{"compound": "Ca₂Y₂AgAuTe₆", "space_group": "Amm2", "method": "r2SCAN meta-GGA", "conduction-band effective mass [mₑ]": 0.63}
{"compound": "Cs2KCl3", "space_group": "P-3m1", "system": "on the lattice of Cs2KBr3", "method": "HSE06 hybrid DFT", "computed band gap [eV]": 5.77}
{"compound": "TiZr₂Si₂", "space_group": "P4/mbm", "method": "r2SCAN-L", "average volume per atom [Å3/atom]": 17.6}
{"compound": "cotunnite-type CdF₂", "method": "PET-MAD-S 1.6 (machine-learned potential)", "formation enthalpy [eV per atom]": -2.49, "expt.": "CdF2 (Fm-3m): formation enthalpy -700.4 kJ/mol (298 K, fluorine bomb calorimetry)"}
{"compound": "Ta₄Mo", "space_group": "R-3m", "system": "+1.5% uniaxial strain along [11-20]", "method": "SevenNet-l3i5 (machine-learned potential)", "average volume per atom [Å3/atom]": 17.8}
{"compound": "Mg₂Zn₂SSe₃", "space_group": "R3m", "method": "MACE-MPA-0 (machine-learned potential)", "lowest zone-center optical phonon frequency (negative if imaginary) [cm^-1]": 42.40}
{"compound": "BSe", "space_group": "P-3m1", "method": "RPA@r2SCAN", "total energy with respect to the R-3m structure [meV atom⁻¹]": 6.02}
{"compound": "Sr₆Te₅Se", "space_group": "C2/m", "method": "PET-OMAD-S (machine-learned potential)", "average volume per atom [Å3/atom]": 34.9}
{"compound": "HfAu₄Ga", "space_group": "Cmmm", "method": "r2SCAN meta-GGA", "average volume per atom [Å3/atom]": 17.7}
{"compound": "MoNbAl2", "space_group": "P4/mmm", "system": "on the lattice of TiNbAl2", "method": "MS1", "remark": "doubtful", "Fermi velocity averaged over the Fermi surface [10⁵ m/s]": 5.067}
{"compound": "KRbS", "space_group": "P42/mmc", "method": "GW (G0W0 from HSE06)", "computed minimum direct energy gap [eV]": 4.090}
{"compound": "Hf2TiSSe5", "space_group": "Cm", "method": "SCAN+rVV10", "formation enthalpy [eV per atom]": -1.45}
{"compound": "Cu₂TiP₂", "space_group": "P-3m1", "method": "PET-OMAD-S (machine-learned potential)", "Voigt–Reuss–Hill shear modulus [GPa]": 58.89, "VRH Young's modulus [GPa]": 155.5, "single-crystal elastic constant C11 [GPa]": 241.0, "single-crystal elastic constant C12 [GPa]": 112.0, "single-crystal elastic constant C13 [GPa]": 93.54, "single-crystal elastic constant C33 [GPa]": 219.1}
{"compound": "ZnIn₂SnO₆", "space_group": "R3", "system": "-1.2% uniaxial strain along [0001]", "method": "HSE06 hybrid DFT", "computed minimum direct energy gap [eV]": 3.027}
{"compound": "Au₄SnPbSb₄", "space_group": "C2/m", "method": "GGA-PBEsol", "average volume per atom [Å3/atom]": 24.0}
{"compound": "PbCdZn6Se8", "space_group": "P-42m", "method": "GGA-PBEsol", "remark": "doubtful: the gap is so narrow that the bands may be inverted", "conduction-band effective mass [mₑ]": 0.21}
{"compound": "scheelite LuVO₄", "method": "GGA-PBEsol", "lowest zone-center optical phonon frequency (negative if imaginary) [cm^-1]": 111.2, "mean clamped-ion dielectric constant": 5.338, "n∞ (orientational average)": 2.310, "optical birefringence (extraordinary minus ordinary)": -0.123}
{"compound": "AuInAg₂", "space_group": "P4mm", "system": "on the lattice of AuInSn2", "method": "r2SCAN-L", "remark": "doubtful", "Fermi velocity averaged over the Fermi surface [10⁵ m/s]": 7.693}
{"compound": "Cd₂Zn₃S₂Te₃", "space_group": "R3m", "method": "Stillinger-Weber (force field)", "lowest zone-center optical phonon frequency (negative if imaginary) [cm^-1]": 36.52}
{"compound": "Tl2MgGeS4", "space_group": "I-42m", "method": "r2SCAN meta-GGA", "hole eff. mass (directional harmonic avg.) [mₑ]": 0.744}
{"compound": "NaLi₂WO₃F₃", "space_group": "R3", "method": "evGW0@r2SCAN", "computed band gap [eV]": 8.26}
{"compound": "Lu₂Ge₂O₇", "space_group": "C2/m", "method": "MACE-MPA-0 (machine-learned potential)", "formation enthalpy [eV per atom]": -2.82}
{"compound": "InAlN2", "space_group": "P3m1", "method": "ωB97X", "computed band gap [eV]": 6.98, "expt.": "Al0.5In0.5N (alloy, wurtzite, P63mc): optical gap 2.56 eV (film, sputtered on sapphire, degenerate n-type 10^20-10^21 cm-3, Burstein-Moss shifted)"}
{"compound": "CuAgZn₂", "space_group": "Fm-3m", "system": "on the lattice of PdAgZn2", "method": "DFT-LDA", "D(E) averaged from about 0.2 eV below to about 0.2 eV above EF [states/eV per atom]": 0.251, "Fermi velocity averaged over the Fermi surface [10⁵ m/s]": 13.79}